Relaxed structures from a DFT study of an O vacancy near the interface of Al2O3/SiO2 on Si(001)

They can include metastable forms and reference structures, such as a clean host or a free molecule. Learned potentials proposed many of the starting structures, and made any amorphous part.

A periodic cell (Al42H4O118Si118, charge +1, net moment 1 μB), relaxed in r2SCAN:
282
Lattice="10.8885 0 0 0 10.8885 0 -0.3053 0.1939 35.7492" pbc="T T T"
Si 7.139 7.12 0.045
Si 1.106 6.604 0.294
Si 6.693 1.163 0.388
Si 3.645 3.559 0.45
Si 9.88 4.335 0.449
Si 9.337 9.362 0.358
Si 4.404 9.954 0.415
Si 1.976 1.861 0.52
Si 8.204 5.547 1.544
Si 5.524 8.181 1.473
Si 2.749 5.439 1.557
Si 8.225 0.014 1.718
Si 5.48 2.728 1.668
Si 0.163 2.775 1.712
Si 0.043 8.21 1.652
Si 2.856 0.121 1.849
Si 6.866 4.159 2.935
Si 4.156 6.828 2.878
Si 9.633 1.395 3.002
Si 9.557 6.845 3.022
Si 6.843 9.508 3.01
Si 1.423 9.563 3.029
Si 1.452 4.16 3.093
Si 4.244 1.43 3.199
Si 8.241 2.78 4.32
Si 5.503 5.498 4.321
Si 2.812 8.173 4.328
Si 0.067 0.037 4.396
Si 0.034 5.486 4.403
Si 8.215 8.196 4.394
Si 2.817 2.801 4.455
Si 5.553 10.867 4.451
Si 6.922 1.399 5.733
Si 1.435 6.841 5.726
Si 6.851 6.834 5.738
Si 1.429 1.405 5.76
Si 9.575 4.106 5.757
Si 4.18 4.161 5.771
Si 4.146 9.525 5.762
Si 9.585 9.566 5.75
Si 8.248 0.043 7.126
Si 0.065 2.754 7.131
Si 5.541 2.755 7.086
Si 2.784 5.495 7.122
Si 8.215 5.481 7.106
Si 0.074 8.201 7.09
Si 5.507 8.178 7.135
Si 2.785 10.915 7.104
Si 4.167 1.396 8.447
Si 9.608 1.381 8.498
Si 1.431 4.128 8.5
Si 6.859 4.125 8.47
Si 4.128 6.842 8.505
Si 9.602 6.84 8.465
Si 1.431 9.547 8.465
Si 6.881 9.557 8.489
Si 2.832 2.763 9.834
Si 8.238 2.779 9.804
Si 5.474 5.461 9.846
Si 0.078 10.877 9.839
Si 5.476 10.897 9.831
Si 0.068 5.508 9.865
Si 2.767 8.202 9.866
Si 8.261 8.196 9.857
Si 1.485 1.343 11.135
Si 6.847 1.419 11.107
Si 9.58 4.13 11.19
Si 6.848 6.826 11.173
Si 4.122 9.536 11.246
Si 4.127 4.145 11.277
Si 1.419 6.872 11.281
Si 9.656 9.512 11.261
Si 8.234 0.083 12.413
Si 0.144 2.737 12.413
Si 5.538 2.743 12.544
Si 8.173 5.477 12.555
Si 5.492 8.143 12.577
Si 2.754 10.897 12.613
Si 2.747 5.519 12.683
Si 0.105 8.176 12.77
Si 9.632 1.432 13.711
Si 6.888 9.625 13.746
Si 4.14 1.412 13.878
Si 1.307 4.08 13.936
Si 6.884 4.07 13.963
Si 9.512 6.725 14.028
Si 4.182 6.83 14.103
Si 1.484 9.62 14.191
Si 8.68 3.051 15.097
Si 8.394 8.506 15.108
Si 5.433 10.815 15.119
Si 2.932 2.944 15.183
Si 10.353 4.85 15.225
Si 10.58 10.824 15.246
Si 5.268 5.095 15.339
O 9.616 9.524 15.413
Si 3.227 8.541 15.461
O 4.04 4.061 15.608
O 4.418 9.633 15.621
H 6.085 0.536 16.305
O 8.296 2.219 16.482
O 2.339 2.36 16.591
H -0.136 5.161 16.627
O 7.705 8.341 16.593
O 10.449 0.666 16.714
O 5.823 5.355 16.845
O 2.967 8.163 17.056
Si 9.192 1.335 17.524
O 7.887 6.244 18.084
Si 8.08 7.828 18.057
Si 2.572 2.376 18.183
Si 6.509 5.412 18.294
O 3.856 10.404 18.255
O 8.324 0.276 18.37
O 9.811 2.434 18.539
Si 3.276 8.904 18.463
O 4.143 2.011 18.568
O 9.575 8.073 18.63
O 1.619 1.285 18.896
O 2.288 3.83 18.865
O 6.938 4.009 18.98
O 7.078 8.647 19.167
O 1.849 9.043 19.249
Si 4.333 0.603 19.337
O 5.662 6.146 19.413
O 4.209 8.281 19.584
Al 7.604 10.362 19.713
O 5.84 0.241 19.922
Si 9.932 2.714 20.099
Al 5.741 7.712 20.083
O 0.081 3.915 20.317
Si 9.676 8.017 20.258
Si 1.698 4.035 20.366
Al 1.528 1.02 20.593
Si 7.054 3.799 20.58
O 9.175 9.543 20.642
O 3.48 0.693 20.77
O 8.518 3.081 20.781
Si 1.551 8.781 20.787
O 10.536 1.329 20.854
O 8.91 6.798 20.9
O 0.261 7.872 20.869
O 2.132 5.426 20.968
O 5.882 2.818 21.058
O 7.801 0.458 21.336
O 2.136 2.669 21.266
Al 6.246 1.189 21.446
O 1.361 10.272 21.516
O 7.141 5.046 21.644
Al 9.493 10.96 21.678
O 6.053 7.918 21.788
O 2.507 8.16 21.965
Al 8.788 5.627 22.167
Al 2.828 6.391 22.191
Al 3.542 1.924 22.25
O 4.449 5.829 22.521
O 5.141 1.158 22.814
O 9.849 4.529 22.916
Al 6.238 5.976 23.039
Al 2.331 9.91 23.084
Al 5.551 8.624 23.264
O 10.013 10.836 23.29
O 2.595 0.812 23.412
O 4.031 9.534 23.545
O 3.343 3.157 23.578
O 8.047 6.443 23.567
O 2.312 5.833 23.807
Al 3.993 4.768 23.941
O 5.863 4.555 24.074
O 6.381 9.991 24.109
Al 4.904 10.996 24.183
O 0.491 2.462 24.275
O 5.777 7.278 24.329
Al 10.102 3.74 24.394
Al 10.179 1.149 24.501
Al 2.195 2.181 24.545
O -0.166 7.537 24.489
O 1.656 9.431 24.667
Al 8.99 7.205 24.811
O 8.944 2.347 24.913
Al 1.016 6.284 24.863
O 8.813 8.941 25.076
Al -0.16 9.272 25.247
O -0.073 4.965 25.45
Al 7.293 9.615 25.566
O 4.081 4.719 25.727
Al 3.116 9.412 25.745
O -0.131 0.158 25.767
Al 5.918 4.254 25.802
O 4.165 10.944 25.791
O 5.761 2.314 25.996
Al 5.372 7.2 26.045
O 3.726 7.78 25.97
Al 7.612 2.123 26.214
O 7.669 0.229 26.336
O 2.646 2.146 26.267
O 7.601 3.927 26.381
O 8.851 6.75 26.549
O 1.458 6.571 26.562
O 6.27 5.853 26.744
O 6.197 8.679 26.679
Al 4.32 1.694 26.858
O -0.165 9.074 27.082
Al 0.269 5.349 27.23
Al 3.328 4.692 27.279
Al 7.957 5.388 27.32
O 2.495 9.223 27.421
Al 0.161 10.975 27.499
O 1.643 4.222 27.589
Al 2.619 7.446 27.563
O -0.07 2.067 27.696
O 9.635 4.526 27.841
Al 9.586 7.93 27.763
Al 1.649 2.404 27.893
O 8.082 1.904 27.97
O 4.189 3.313 28.021
O 3.894 6.206 27.997
Al 8.102 10.963 28.075
O 1.731 0.561 28.174
O 8.165 8.909 28.282
Al 9.45 2.857 28.408
O 4.337 0.708 28.487
Al 6.372 8.782 28.474
O 10.56 6.622 28.554
Al 3.01 10.355 28.628
O 9.758 10.875 28.757
O 4.581 9.066 29
O 6.655 10.714 29.038
O 8.043 5.755 29.345
O 2.309 7.242 29.445
O 6.002 7.165 29.461
O 2.258 2.705 29.699
Al 9.845 5.266 29.67
Al 4.107 6.733 29.725
Si 5.471 0.704 29.768
Al 4.036 3.261 29.788
O 9.339 3.513 30.04
O 0.782 4.797 30.226
O 5.355 2.21 30.284
Si 9.915 10.742 30.392
O 4.082 5.013 30.46
Si 7.087 6.48 30.476
O 2.856 9.983 30.462
Si 4.339 9.246 30.641
Al 1.184 6.602 30.693
O 9.723 9.172 30.701
O 0.537 0.174 30.764
Si 1.373 3.412 30.946
O 8.902 0.878 31.027
O 10.178 6.543 31.049
O 5.196 10.563 31.037
O 7.825 7.665 31.306
O 4.316 7.805 31.263
Al 9.411 2.496 31.477
Si 9.386 7.871 31.575
Al 1.499 9.946 31.553
O 6.563 5.591 31.728
O 0.247 2.658 31.755
O 1.15 8.227 31.778
O 2.708 3.557 31.943
Si 3.357 5.052 32.014
O 2.161 6.063 32.051
O 8.251 2.973 32.603
O 4.44 5.34 33.14
O 9.873 8.102 33.127
Si 6.033 5.571 33.295
Si 0.584 8.283 33.33
O 1.07 9.93 33.39
Si 7.755 3.181 34.074
O 6.597 4.308 34.092
O 6.338 6.836 34.278
O 1.205 7.525 34.576
O 1.468 1.288 34.758
O 7.116 1.874 34.778
H 3.678 3.961 34.777
O 3.174 9.931 34.786
O 9.016 3.692 34.938
H 9.655 10.248 34.942
Si 1.667 10.565 34.883
O 7.949 8.473 35.492
O 5.259 0.276 35.639
O -0.278 5.657 35.586

A periodic cell (Al42H4O118Si118, charge +2), relaxed in r2SCAN:
282
Lattice="10.8885 0 0 0 10.8885 0 -0.3053 0.1939 35.7492" pbc="T T T"
Si 7.121 7.118 0.024
Si 1.111 6.603 0.248
Si 9.328 9.392 0.289
Si 6.681 1.159 0.367
Si 3.64 3.556 0.423
Si 9.874 4.333 0.447
Si 4.371 9.956 0.387
Si 1.967 1.856 0.473
Si 2.75 5.439 1.539
Si 8.2 5.56 1.543
Si 5.513 8.193 1.469
Si 0.072 8.256 1.579
Si 8.228 0.02 1.71
Si 5.465 2.73 1.666
Si 0.174 2.773 1.703
Si 2.834 0.132 1.837
Si 6.861 4.164 2.915
Si 4.149 6.834 2.861
Si 9.635 1.402 2.984
Si 9.573 6.887 2.97
Si 6.843 9.514 2.989
Si 1.424 9.569 3.012
Si 1.454 4.167 3.07
Si 4.234 1.42 3.182
Si 8.24 2.789 4.309
Si 5.495 5.503 4.311
Si 2.807 8.181 4.324
Si 0.064 0.039 4.389
Si 2.809 2.807 4.449
Si 0.039 5.51 4.377
Si 8.22 8.197 4.383
Si 5.559 10.882 4.448
Si 1.427 1.408 5.745
Si 6.933 1.405 5.725
Si 9.582 4.125 5.727
Si 1.439 6.843 5.714
Si 6.851 6.836 5.721
Si 4.152 9.53 5.745
Si 9.586 9.569 5.735
Si 4.179 4.16 5.754
Si 8.254 0.049 7.127
Si 0.067 2.766 7.122
Si 5.544 2.76 7.083
Si 2.783 5.495 7.12
Si 8.22 5.487 7.1
Si 0.078 8.205 7.086
Si 5.508 8.182 7.131
Si 2.788 10.92 7.1
Si 4.17 1.4 8.437
Si 9.617 1.388 8.487
Si 1.434 4.129 8.491
Si 6.863 4.13 8.459
Si 4.13 6.841 8.494
Si 9.606 6.846 8.454
Si 1.435 9.549 8.454
Si 6.886 9.559 8.477
Si 2.834 2.764 9.838
Si 8.241 2.783 9.804
Si 5.48 5.465 9.848
Si 0.087 10.884 9.841
Si 5.484 10.903 9.833
Si 0.073 5.514 9.865
Si 2.768 8.201 9.868
Si 8.262 8.199 9.859
Si 1.492 1.344 11.136
Si 6.854 1.423 11.105
Si 9.585 4.136 11.179
Si 6.854 6.828 11.172
Si 4.128 9.538 11.235
Si 4.13 4.147 11.271
Si 1.423 6.872 11.278
Si 9.664 9.512 11.253
Si 8.241 0.085 12.426
Si 0.149 2.745 12.416
Si 5.543 2.744 12.555
Si 8.181 5.48 12.56
Si 5.495 8.145 12.584
Si 2.761 10.897 12.62
Si 2.754 5.52 12.694
Si 0.11 8.177 12.776
Si 9.637 1.445 13.709
Si 6.886 9.628 13.747
Si 4.149 1.408 13.879
Si 1.311 4.083 13.937
Si 6.897 4.07 13.96
Si 9.523 6.724 14.029
Si 4.187 6.831 14.104
Si 1.488 9.617 14.185
Si 8.69 3.055 15.12
Si 8.394 8.508 15.118
Si 5.439 10.817 15.139
Si 2.931 2.934 15.197
Si 10.366 4.857 15.243
Si 10.585 10.834 15.257
Si 5.276 5.091 15.356
O 9.622 9.533 15.363
Si 3.228 8.539 15.48
O 4.045 4.055 15.577
O 4.414 9.635 15.607
H 6.09 0.532 16.327
O 8.3 2.208 16.482
O 2.338 2.357 16.595
H -0.114 5.176 16.638
O 7.719 8.361 16.598
O 10.442 0.66 16.719
O 5.823 5.331 16.854
O 2.965 8.162 17.06
Si 9.187 1.328 17.546
O 7.891 6.247 18.046
Si 8.083 7.832 18.067
Si 2.573 2.368 18.196
Si 6.527 5.408 18.304
O 3.86 10.394 18.256
O 8.316 0.263 18.366
O 9.808 2.432 18.544
Si 3.275 8.899 18.48
O 4.147 1.997 18.556
O 9.579 8.073 18.631
O 1.618 1.276 18.897
O 2.292 3.827 18.861
O 6.963 4.01 18.983
O 7.077 8.644 19.164
Si 4.337 0.595 19.343
O 1.847 9.032 19.255
O 5.679 6.148 19.412
O 4.212 8.261 19.579
Al 7.605 10.357 19.73
O 5.843 0.234 19.924
Si 9.94 2.713 20.11
Al 5.745 7.709 20.096
O 0.088 3.915 20.307
Si 9.676 8.015 20.266
Si 1.705 4.035 20.369
Al 1.532 1.015 20.602
Si 7.063 3.795 20.59
O 9.172 9.542 20.642
O 3.481 0.691 20.767
O 8.524 3.073 20.786
Si 1.552 8.774 20.799
O 10.54 1.325 20.852
O 8.904 6.792 20.889
O 0.258 7.869 20.875
O 5.886 2.812 21.044
O 2.144 5.427 20.961
O 7.804 0.46 21.334
O 2.142 2.667 21.259
Al 6.246 1.187 21.454
O 1.364 10.267 21.517
O 7.145 5.043 21.648
Al 9.494 10.96 21.687
O 6.063 7.938 21.788
O 2.513 8.152 21.964
Al 8.791 5.63 22.172
Al 2.836 6.386 22.196
Al 3.541 1.924 22.262
O 4.459 5.825 22.52
O 5.141 1.162 22.818
O 9.853 4.525 22.908
Al 6.243 5.967 23.058
Al 2.335 9.916 23.095
Al 5.554 8.625 23.27
O 10.017 10.84 23.293
O 2.583 0.818 23.406
O 4.039 9.546 23.53
O 3.34 3.158 23.58
O 8.052 6.443 23.57
O 2.315 5.829 23.806
Al 3.995 4.766 23.946
O 5.865 4.544 24.078
O 6.388 9.989 24.114
Al 4.916 10.996 24.192
O 0.49 2.463 24.277
O 5.775 7.274 24.331
Al 10.101 3.74 24.394
Al 10.179 1.149 24.511
O -0.16 7.537 24.488
Al 2.191 2.183 24.553
O 1.662 9.433 24.672
Al 8.997 7.204 24.817
O 8.942 2.348 24.912
Al 1.021 6.284 24.865
O 8.818 8.94 25.078
Al -0.156 9.27 25.256
O -0.074 4.967 25.447
Al 7.299 9.611 25.575
O 4.083 4.719 25.729
O -0.128 0.157 25.772
Al 5.919 4.249 25.809
Al 3.114 9.417 25.759
O 4.165 10.944 25.791
O 5.762 2.308 25.995
O 3.725 7.785 25.968
Al 5.368 7.199 26.051
Al 7.613 2.12 26.217
O 7.674 0.227 26.339
O 2.647 2.144 26.27
O 7.602 3.924 26.385
O 1.461 6.57 26.562
O 8.856 6.748 26.553
O 6.273 5.852 26.742
O 6.197 8.678 26.681
Al 4.321 1.693 26.864
O -0.163 9.072 27.089
Al 0.271 5.348 27.23
Al 3.33 4.694 27.281
Al 7.959 5.386 27.322
O 2.496 9.224 27.431
Al 0.16 10.975 27.508
O 1.645 4.221 27.589
Al 2.62 7.446 27.565
O -0.07 2.065 27.697
O 9.638 4.526 27.841
Al 9.588 7.929 27.77
Al 1.649 2.403 27.897
O 8.081 1.902 27.973
O 4.193 3.314 28.02
O 3.902 6.209 27.992
Al 8.103 10.962 28.08
O 1.731 0.561 28.18
O 8.165 8.907 28.283
Al 9.45 2.856 28.407
O 4.337 0.707 28.493
Al 6.372 8.784 28.478
O 10.566 6.622 28.559
Al 3.007 10.356 28.641
O 9.757 10.873 28.766
O 4.581 9.064 29.009
O 6.654 10.711 29.039
O 8.044 5.754 29.344
O 2.315 7.24 29.441
O 6.004 7.163 29.462
O 2.263 2.706 29.702
Al 9.847 5.264 29.67
Al 4.111 6.738 29.722
Si 5.473 0.702 29.773
Al 4.041 3.259 29.785
O 9.337 3.512 30.04
O 0.782 4.796 30.225
O 5.358 2.209 30.288
Si 9.911 10.739 30.401
O 4.082 5.013 30.458
Si 7.087 6.476 30.473
O 2.859 9.986 30.475
Si 4.341 9.246 30.65
Al 1.181 6.606 30.68
O 9.703 9.172 30.716
O 0.533 0.17 30.77
Si 1.373 3.412 30.947
O 8.899 0.878 31.038
O 10.175 6.538 31.05
O 5.202 10.561 31.043
O 7.819 7.65 31.323
O 4.321 7.802 31.268
Al 9.415 2.495 31.472
Si 9.381 7.863 31.58
Al 1.505 9.959 31.573
O 6.558 5.579 31.722
O 0.248 2.66 31.757
O 1.141 8.231 31.757
O 2.702 3.563 31.951
Si 3.35 5.056 32.004
O 2.16 6.072 32.043
O 8.262 2.986 32.605
O 4.432 5.336 33.14
O 9.873 8.08 33.135
Si 6.022 5.567 33.279
Si 0.588 8.276 33.31
O 1.055 9.91 33.398
Si 7.746 3.184 34.064
O 6.598 4.32 34.1
O 6.324 6.836 34.27
O 1.22 7.473 34.532
O 1.454 1.264 34.757
O 7.093 1.874 34.762
H 3.714 3.985 34.767
O 3.13 9.929 34.8
H 9.54 10.297 34.843
O 8.995 3.667 34.967
Si 1.562 10.504 34.975
O 7.925 8.479 35.508
O 5.248 0.272 35.646
O -0.284 5.649 35.593

A periodic cell (Al42H4O118Si118, charge +1, net moment 1 μB), relaxed in r2SCAN:
282
Lattice="10.8885 0 0 0 10.8885 0 -0.3053 0.1939 35.7492" pbc="T T T"
Si 7.087 7.072 0.053
Si 1.067 6.529 0.262
Si 6.651 1.137 0.399
Si 9.247 9.377 0.359
Si 4.32 9.931 0.384
Si 2 1.762 0.472
Si 3.612 3.535 0.468
Si 9.827 4.244 0.501
Si 5.453 8.146 1.467
Si 2.698 5.395 1.582
Si 8.158 5.503 1.573
Si 0 8.192 1.595
Si 0.165 2.677 1.702
Si 5.441 2.706 1.689
Si 8.161 10.879 1.77
Si 2.851 0.096 1.875
Si 4.108 6.793 2.881
Si 9.602 1.359 3.013
Si 6.825 4.128 2.956
Si 9.531 6.833 2.995
Si 1.382 9.532 2.99
Si 6.77 9.471 3.013
Si 1.411 4.098 3.09
Si 4.209 1.399 3.213
Si 8.214 2.753 4.334
Si 5.46 5.472 4.335
Si 2.766 8.149 4.321
Si -0.003 5.456 4.391
Si 8.178 8.169 4.39
Si 0.039 10.884 4.397
Si 2.783 2.772 4.478
Si 5.515 10.839 4.477
Si 6.895 1.369 5.739
Si 1.399 6.81 5.715
Si 6.819 6.808 5.736
Si 9.552 9.534 5.746
Si 1.395 1.369 5.762
Si 4.143 4.136 5.781
Si 9.543 4.088 5.757
Si 4.099 9.496 5.764
Si 0.035 2.732 7.134
Si 5.514 2.729 7.095
Si 2.751 5.476 7.13
Si 8.184 5.46 7.116
Si 0.042 8.17 7.092
Si 5.474 8.156 7.139
Si 2.751 10.888 7.119
Si 8.223 10.905 7.136
Si 4.137 1.372 8.449
Si 9.582 1.359 8.5
Si 1.401 4.105 8.5
Si 6.829 4.103 8.473
Si 4.099 6.82 8.507
Si 9.571 6.818 8.468
Si 1.397 9.518 8.467
Si 6.852 9.533 8.488
Si 2.807 2.744 9.841
Si 8.213 2.76 9.811
Si 0.053 10.856 9.847
Si 5.453 10.879 9.839
Si 5.449 5.441 9.855
Si 0.042 5.488 9.872
Si 2.74 8.181 9.875
Si 8.233 8.176 9.865
Si 1.461 1.325 11.138
Si 6.824 1.402 11.11
Si 9.555 4.114 11.192
Si 6.823 6.807 11.178
Si 4.098 9.519 11.246
Si 4.102 4.127 11.279
Si 1.394 6.851 11.284
Si 9.632 9.492 11.264
Si 8.215 0.069 12.422
Si 0.124 2.726 12.418
Si 5.519 2.728 12.553
Si 8.153 5.463 12.563
Si 5.469 8.128 12.585
Si 2.736 10.884 12.62
Si 2.728 5.503 12.693
Si 0.085 8.16 12.777
Si 9.611 1.425 13.712
Si 6.864 9.613 13.746
Si 4.124 1.398 13.88
Si 1.288 4.067 13.94
Si 6.869 4.055 13.966
Si 9.495 6.711 14.033
Si 4.162 6.816 14.107
Si 1.466 9.605 14.187
Si 8.665 3.042 15.111
Si 8.375 8.5 15.111
Si 5.418 10.805 15.129
Si 2.916 2.929 15.191
Si 10.34 4.841 15.236
Si 10.567 10.819 15.249
Si 5.256 5.084 15.352
O 9.603 9.519 15.383
Si 3.207 8.53 15.469
O 4.026 4.048 15.6
O 4.397 9.622 15.609
H 6.07 0.522 16.316
O 8.288 2.203 16.485
O 2.325 2.346 16.591
H 10.742 5.154 16.635
O 7.695 8.358 16.594
O 10.439 0.655 16.712
O 5.815 5.34 16.849
O 2.949 8.16 17.057
Si 9.189 1.328 17.536
O 7.892 6.252 18.047
Si 8.08 7.837 18.057
Si 2.572 2.37 18.186
O 3.864 10.398 18.25
Si 6.523 5.414 18.293
O 8.323 0.267 18.37
O 4.147 2.003 18.549
O 9.816 2.433 18.533
Si 3.273 8.903 18.466
O 9.578 8.085 18.62
O 2.296 3.832 18.85
O 1.622 1.28 18.897
O 6.964 4.016 18.972
O 7.079 8.651 19.159
O 1.848 9.048 19.247
Si 4.34 0.601 19.333
O 5.682 6.152 19.41
O 4.21 8.263 19.566
Al 7.607 10.36 19.726
O 5.847 0.244 19.916
Si 9.945 2.72 20.097
Al 5.745 7.718 20.084
O 0.094 3.923 20.296
Si 9.683 8.025 20.253
Si 1.711 4.044 20.356
Al 1.538 1.026 20.6
Si 7.069 3.806 20.577
O 9.177 9.549 20.64
O 3.489 0.7 20.761
O 10.546 1.335 20.846
O 8.53 3.082 20.773
Si 1.559 8.784 20.79
O 2.153 5.435 20.949
O 8.915 6.797 20.873
O 0.265 7.88 20.865
O 5.891 2.825 21.035
O 2.149 2.679 21.25
O 7.808 0.467 21.329
Al 6.253 1.2 21.442
O 1.372 10.277 21.512
O 7.156 5.053 21.638
Al 9.499 10.971 21.68
O 6.073 7.964 21.77
O 2.527 8.161 21.947
Al 3.553 1.941 22.25
Al 8.803 5.639 22.158
Al 2.854 6.396 22.178
O 4.477 5.836 22.504
O 5.153 1.179 22.808
O 9.863 4.533 22.894
Al 6.26 5.979 23.049
Al 2.356 9.935 23.078
Al 5.577 8.646 23.258
O 10.026 10.862 23.285
O 2.592 0.838 23.39
O 4.06 9.566 23.509
O 3.357 3.178 23.563
O 8.069 6.46 23.553
O 2.335 5.846 23.79
Al 4.013 4.784 23.938
O 5.883 4.562 24.072
O 6.409 10.011 24.106
Al 4.936 11.013 24.181
O 0.506 2.486 24.258
O 5.793 7.29 24.311
Al 10.118 3.762 24.385
Al 10.197 1.173 24.501
Al 2.207 2.204 24.538
O -0.141 7.555 24.465
O 1.683 9.443 24.647
Al 9.015 7.225 24.798
O 8.963 2.372 24.909
Al 1.044 6.308 24.85
O 8.841 8.964 25.048
Al -0.135 9.293 25.233
O -0.053 4.992 25.428
Al 7.332 9.642 25.566
O 4.1 4.743 25.718
Al 3.133 9.428 25.737
O -0.092 0.183 25.754
Al 5.937 4.272 25.807
O 4.173 10.964 25.771
O 5.785 2.329 25.99
Al 5.399 7.223 26.036
O 3.757 7.805 25.959
Al 7.64 2.145 26.226
O 2.669 2.185 26.248
O 7.712 0.252 26.339
O 7.618 3.948 26.383
O 1.493 6.586 26.544
O 8.863 6.77 26.528
O 6.288 5.872 26.738
O 6.239 8.694 26.657
Al 4.336 1.723 26.849
O -0.141 9.085 27.052
Al 0.286 5.372 27.212
Al 3.336 4.721 27.267
Al 7.986 5.408 27.323
O 2.503 9.244 27.398
Al 0.191 10.999 27.492
O 1.655 4.245 27.581
Al 2.627 7.473 27.571
O -0.052 2.089 27.711
Al 9.609 7.951 27.743
O 9.662 4.545 27.825
Al 1.668 2.435 27.896
O 8.114 1.928 27.979
O 4.2 3.341 28.007
O 3.896 6.228 27.995
O 1.772 0.601 28.129
Al 8.142 10.985 28.089
O 8.195 8.919 28.272
Al 9.475 2.89 28.429
O 4.371 0.729 28.454
O 10.587 6.646 28.509
Al 6.409 8.785 28.46
Al 3.033 10.384 28.588
O 9.801 10.858 28.745
O 4.64 9.065 28.951
O 6.685 10.736 29.027
O 8.093 5.782 29.337
O 6.037 7.152 29.442
O 2.327 7.296 29.451
Si 5.495 0.726 29.745
O 2.28 2.752 29.712
Al 9.91 5.325 29.669
Al 4.137 6.758 29.717
Al 4.06 3.293 29.773
O 9.372 3.578 30.052
O 5.375 2.235 30.26
O 0.815 4.866 30.252
O 2.882 9.969 30.345
Si 9.976 10.769 30.392
O 4.1 5.036 30.456
Si 7.119 6.484 30.468
Si 4.359 9.266 30.587
O 0.593 0.194 30.73
Al 1.224 6.73 30.744
O 9.686 9.239 30.77
O 8.948 0.937 30.958
Si 1.385 3.468 30.955
O 10.261 6.656 31.017
O 5.201 10.587 31.005
O 4.369 7.833 31.23
O 7.855 7.647 31.313
Al 9.438 2.53 31.468
Si 9.404 7.918 31.615
Al 1.714 10.193 31.645
O 6.587 5.577 31.714
O 0.266 2.699 31.759
O 2.684 3.64 31.979
Si 3.368 5.113 32.006
O 2.238 6.194 32.042
O 1.181 8.485 32.006
O 8.274 2.929 32.625
O 4.459 5.339 33.14
O 9.817 8.033 33.182
Si 6.05 5.55 33.273
Si 0.505 8.348 33.51
Si 1.968 10.758 33.971
Si 7.73 3.129 34.076
O 6.605 4.287 34.08
O 0.626 9.799 34.217
O 6.342 6.803 34.281
O 1.168 7.275 34.523
O 1.615 1.292 34.709
O 7.043 1.837 34.774
H 3.672 3.979 34.807
O 3.156 9.921 34.765
H 9.397 10.338 34.939
O 8.964 3.591 35.005
O 7.87 8.448 35.565
O 5.225 0.24 35.692
O 10.544 5.571 35.674
